Calculated properties

According to transition-state theory with Eckart tunneling on ωB97M-V//ωB97X-D3(BJ), the gas-phase ligand exchange MoCl4 + SiH2I2 → MoCl3I + SiH2ClI (remark: not checked against measurements) has a log10 of the fraction of collisions leading to reaction at 100 °C (high-pressure limit) of -14.7, a log10 of the fraction of collisions leading to reaction at 200 °C (high-pressure limit) of -12.7, a log10 of the fraction of collisions leading to reaction at 300 °C (high-pressure limit) of -11.4 and a log10 of the fraction of collisions leading to reaction at 400 °C (high-pressure limit) of -10.5.

At the transition-state theory on rev-vdW-DF2//r2SCAN+rVV10 level, the reaction O-H* + MoCl5 → O-MoCl4* + HCl at a full inhibitor layer of 3-hexyne (bound by hexyne + H* → C6H11*; 2.5 per nm²) on amorphous HfO2 with 6.7×10¹⁴ OH/cm² (1.19 nm² cell, gas at 10 Pa) (remark: not checked against measurements; an unconfirmed saddle; one patch of a glass that a learned potential made; with estimated vibrations) shows a log10 γ (γ = reaction probability per collision) at 400 °C of -7.3.

According to transition-state theory on optB88-vdW//r2SCAN+rVV10, the reaction Hf(NEtMe)4 → C12H31HfN4* + H* (by C-H scission; Hf(NEtMe)4 = tetrakis(ethylmethylamido)hafnium) at a full inhibitor layer of butanethiol (bound by BuSH → C4H9* + S* + ½ H2; 2.7 per nm²) on bare W(110) (1.48 nm² cell, gas at 10 Pa) (remark: not checked against measurements; the inhibitors move aside, over an unknown barrier; with estimated vibrations) has a log10 γ (γ = reaction probability per collision) at 250 °C of -7.2.

At the transition-state theory with Eckart tunneling on ωB97M-V//ωB97X-D3(BJ) level, the gas-phase protolysis Ir(MeCp)(chd) + HCl → Ir(chd)Cl + MeCpH (MeCpH: 1-methylcyclopentadiene, chd: 1,3-cyclohexadiene) (remark: this method missed its lab check on rates) shows a log10 of the fraction of collisions leading to reaction at 100 °C (high-pressure limit) of -21.1, a log10 of the fraction of collisions leading to reaction at 200 °C (high-pressure limit) of -17.6, a log10 of the fraction of collisions leading to reaction at 300 °C (high-pressure limit) of -15.3 and a log10 of the fraction of collisions leading to reaction at 400 °C (high-pressure limit) of -13.6.